DFT results

Q: What does HSE06 give for H_i in a-InGaZnO4 (quench rate 3 K/ps) (mean across sites, EF at CBM, reservoir ½H2) (remark: a learned potential made the glass; not checked against measurements)?
A: The formation energy (charge +1) is -0.69 eV and the formation energy (charge -1, counting only the hydride at -1) is 1.18 eV.

Q: What does rev-vdW-DF2//r2SCAN+rVV10 give for the removal of one surface atom as ZrF4(g) on fluorinated monoclinic ZrO2(001), with 7.5 bridging F per nm², after adsorbing 5.6 HF per nm² (1.07 nm² cell) (remark: not checked against measurements; a rebuilt layer, which a real surface needn't reach; an upper bound)?
A: The removal energy (at the easiest site found, with any ligands taken from the surface) is 3.40 eV.

Q: What does DD-r2SCAN give for F on O's site next to a vacancy of O in monoclinic HfO2 (space group P21/c) (on the O site with 4 Hf neighbours at a mean 2.20 Å and the O site with 3 Hf neighbours at a mean 2.08 Å, net spin 0 μB at charge +1 and 1 μB at charge 0) (remark: the host also self-traps holes; such values missed their lab check)?
A: The vertical emission energy if radiative (hole capture at charge 0) is 4.57 eV and the vertical photoionization energy (hole release from charge +1) is 6.30 eV.

Q: What does B2GP-PLYP-D3(BJ)//ωB97X-D3(BJ) give for gaseous Y(EtCp)3 (name: tris(ethylcyclopentadienyl)yttrium) (remark: not checked against measurements)?
A: The vertical ionization energy is 6.76 eV and the adiabatic ionization energy is 6.73 eV.

Task: estimate the PBEsol on HSE06 geometries result for interstitial hydrogen in GaP (gallium phosphide) (charge 0, spin 1/2, about C3v symmetry, nucleus: P with 1 H at 1.50 Å and 4 Ga at 2.38 to 2.63 Å, 2.63 Å from the atom with the most spin) (remark: this charge is never the stable one).
Answer: net spin on the atom (in its Voronoi cell) 0.090 electrons

Task: estimate the harmonic transition-state theory on RPBE//rev-vdW-DF2 result for the reaction SiCl3CH3* → SiCl2CH3* + Cl* on Si-terminated PtSi(011) (axes b < a < c) (remark: the reactant is unbound in this method, so this means little).
Answer: log10 of the forward rate constant in s⁻¹ (200 °C) 3.2, log10 of the forward rate constant in s⁻¹ (300 °C) 4.8 and log10 of the forward rate constant in s⁻¹ (400 °C) 5.9

Task: estimate the r2SCAN result for tetragonal MoSi2(110)/TiN(111) CSL heterointerface (Ti-terminated TiN) with interstitial O (energetically preferred site, 0.71 nm² of interface per solute atom, 4:9 surface cells matched at 0.1°, mismatch strain of 0.9% and 0.6% taken up by TiN) (remark: an idealized interface, with no sites tried inside the TiN).
Answer: shortest O-Si distance from the solute 1.75 Å, shortest O-Ti distance from the solute 2.04 Å, shortest O-Mo distance from the solute 2.23 Å, Bader charge of the O solute -1.57 e and Voronoi volume of the O solute 9.4 Å³

Task: estimate the rev-vdW-DF2 result for NH3(a) + O(a) → NH2(a) + OH(a) on Al3Ti(110) (Al-terminated) (remark: not checked against measurements).
Answer: reaction energy (each species adsorbed separately) 0.34 eV

Q: What does r2SCAN give for interstitial H in amorphous Ga-Zn oxide (Ga:Zn = 1:2) (charge +1, as a hydroxyl whose O is bonded to Ga at 1.94 Å, Ga at 2.03 Å, Zn at 2.10 Å, with the next O 2.35 Å from H) (remark: a learned potential made the glass; this method's wavenumbers just missed their lab check)?
A: The harmonic O-H stretch wavenumber is 3607 cm-1, the O-H bond length is 0.973 Å and the Bader charge of H is 0.62 e.

Task: estimate the PBEsol result for adsorbed atomic H on the (111) surface of Pt (space group Fm-3m) (unreconstructed, with the B step (close-packed, with a triangular microfacet), on the vicinal (332) surface with terraces 12.8 Å wide, one H per 8.3 Å of step, with H in the terrace's middle, in an fcc hollow, bonded to 3 Pt of the terrace) (remark: not checked against measurements).
Answer: energy relative to its best terrace site 0.00 eV

Q: What does transition-state theory on HSE06-D3(BJ)//r2SCAN+rVV10 give for H2 adsorbed on a full inhibitor layer of ethanol (bound by EtOH + OH* → C2H5O* + H2O; 5.6 per nm²) on model native oxide of Cu: Cu2O(100), bridging OH coverage 5.6 per nm² (cell footprint 1.43 nm², gas pressure set to 10 Pa) (remark: r2SCAN+rVV10 missed its lab check on layers' densities and losses)?
A: The log10 of the equilibrium fractional coverage by the intact molecule, ignoring reactions (250 °C) is -6.7.

Task: estimate the HSE06-D3(BJ)//r2SCAN+rVV10 result for the reaction C2F3O2* + H* → CHF3 + CO2* at a full inhibitor layer of CF3COOH (bound by CF3COOH + NH2* → C2O2F3* + NH3; 3.4 per nm²) on amorphous Si3N4 with 4.3 NH2 and 4.3 NH per nm² (1.16 nm² cell) (remark: r2SCAN+rVV10 missed its lab check on layers' densities and losses; its edge-sharing tetrahedra may be unusually reactive; one patch of a glass that a learned potential made; the slab has a lower form).
Answer: activation barrier 3.11 eV, reaction energy (to the adsorbed products) -0.37 eV, reaction energy (to the separated products) 0.01 eV and desorption energy of the gaseous product 0.37 eV

Q: What does r2SCAN give for one impact of a neutral 14 eV Ar atom on (0001) face of graphite (incident angle 60° (0° = normal), undeflected path 1.38 Å from one C and 1.31 Å from a second, both in the topmost layer, sample at 0 K, frame with the highest force on the projectile) (remark: not checked against measurements; one trajectory, not a mean)?
A: The potential energy (relative to the slab at rest and the projectile far away) is 2.66 eV.

Q: What does PBEsol (partly with r2SCAN force constants) + T-matrix and Boltzmann transport give for a cobalt substitutional on indium in cubic indium oxide (In position of site symmetry S6, charge state 0, defect density 1E20/cm³) (remark: the same calculation in r2SCAN missed its lab check)?
A: The lattice thermal conductivity at 200 K is 20.1 W/(m K), the lattice thermal conductivity at 400 K is 8.83 W/(m K) and the lattice thermal conductivity at 600 K is 5.92 W/(m K).

Q: What does LDA give for zinc blende Al0.83Sc0.17N doped with 33.3% Ga on the cation sites (fully relaxed, single Al24Ga16Sc8N48 SQS) (remark: not checked against measurements)?
A: The energy relative to the wurtzite phase is 52.3 meV per formula unit.

Q: What does rev-vdW-DF2 give for the dissociation of adsorbed CH3OH into adsorbed CH3 and OH on the Si-terminated TaSi2(10-12) surface (remark: not checked against measurements)?
A: The reaction energy (each species adsorbed separately) is -1.68 eV.

Q: What does harmonic transition-state theory on r2SCAN+rVV10//rev-vdW-DF2 give for the reaction Ir(hfac)(CO)2* + H* → Ir(CO)2* + Hhfac* on Ir(111) (Hhfac: hexafluoroacetylacetone (enol), hfac: hexafluoroacetylacetonate) (remark: the same calculation in rev-vdW-DF2 missed its lab check on barriers; the saddle is only one stage's, and another may be higher; DFT didn't follow the whole path)?
A: The log10 of the forward rate constant in s⁻¹ (200 °C, per site at unit coverages) is 1.6, the log10 of the forward rate constant in s⁻¹ (300 °C, per site at unit coverages) is 3.6, the log10 of the forward rate constant in s⁻¹ (400 °C, per site at unit coverages) is 5.0 and the log10 of the backward rate constant in s⁻¹ (300 °C, per site at unit coverages) is 5.2.

Q: What does optB88-vdW//rev-vdW-DF2 give for the loss of one H atom from adsorbed CH3C(CH3)C(CH3)CH3 to the Ru(10-11) surface, leaving CH3C(CH2)C(CH3)CH3* and H* (remark: the same calculation in rev-vdW-DF2 missed its lab check)?
A: The activation barrier from the adsorbed reactant is 0.35 eV and the energy of the transition state relative to the gas-phase reactant is -1.11 eV.

Q: What does harmonic transition-state theory on RPBE//rev-vdW-DF2 give for CH3CH2NHCH3(a) → CH3NHCH2CH2(a) + H(a) on NiSi(111)-Ni/Si?
A: The log10 of the forward rate constant in s⁻¹ (200 °C) is -3.8, the log10 of the forward rate constant in s⁻¹ (300 °C) is -1.1, the log10 of the forward rate constant in s⁻¹ (400 °C) is 0.9, the log10 of the backward rate constant in s⁻¹ (300 °C, per site at unit coverages) is -2.8 and the log10 of the reaction probability per collision from the gas (300 °C) is -13.3.

Q: What does PBEsol give for interstitial carbon in Ge (germanium) (at the measured lattice, charge +1, C2v symmetry, local vibrational mode: the 2nd highest of 2)?
A: The harmonic wavenumber (64-site cell, one k-point) is 757 cm-1.

Task: estimate the HSE06 on r2SCAN geometries result for a Zn atom (neighbours O at 1.90, 1.90 and 1.90 Å; H at 1.82 Å; nearest metal Zn at 3.02 Å; 1.82 Å from the defect) at interstitial H (charge 0; as H on metal; nearest metals Zn at 1.7 Å, Zn at 1.8 Å, In at 2.9 Å, In at 3.3 Å and In at 3.5 Å) in a-InGaZnO (In:Ga:Zn = 2:1:2) (remark: a learned potential made the glass; the structure isn't a minimum in HSE06; this form is never the stable one in HSE06).
Answer: net s spin on the atom (in its PAW sphere) -0.005 electrons, net p spin on the atom (in its PAW sphere) 0.016 electrons and net d spin on the atom (in its PAW sphere) 0.036 electrons

Task: estimate the HSE06-D3(BJ)//r2SCAN+rVV10 result for the etch step (*Si)(*SiH)2SiF + HCl(g) → (*Si)(*SiH)SiClF + *SiH2 (HCl breaking the Si-Si chain bond) on H-terminated Si(110) (one H per surface Si atom) (simulation cell of 1.25 nm²) (remark: its k-points omit Γ, so the gap may be too wide).
Answer: computed gap of the thin slab with its surface states (before the step) 2.51 eV, highest occupied level of the slab (before the step, relative to vacuum) -5.69 eV, lowest unoccupied level of the slab (before the step, relative to vacuum) -3.18 eV, computed gap of the thin slab with its surface states (at the transition state) 2.43 eV and computed gap of the thin slab with its surface states (with the products adsorbed) 2.49 eV

Q: What does HSE06 on r2SCAN geometries give for 3C-SiC (space group F-43m) doped with 1.5×10²¹ cm⁻³ Al occupying 3.12% of the Si sites (periodically doped with neutral impurities, r2SCAN cell parameters from before doping, excluding SOC) (remark: this method missed its lab check)?
A: The computed change in the band gap on doping (between the host-like band edges) is -0.056 eV.

Q: What does r2SCAN+rVV10 give for a lone silver (Ag) atom on free-standing pristine monolayer 1H-MoS2, lattice stretched 6% in both in-plane directions (as adsorbed)?
A: The Bader charge of Ag is 0.56 e, the shortest Ag-S distance is 2.56 Å and the shortest Ag-Mo distance is 3.10 Å.